DFT results

compound	space group	system	theory	CBM depth below vacuum [eV]
NbSeSBr2	C2/m, no. 12	2D form, 1-layer	r2SCAN meta-GGA	4.34